With r2SCAN+rVV10, we obtain for monoclinic La₄BiTe₂Se (space group P2/m, No. 10) an average Bader volume of La of 24.7 Å^3, an average Bader volume of Bi of 44.5 Å^3, an average Bader volume of Te of 43.0 Å^3 and an average Bader volume of Se of 34.8 Å^3.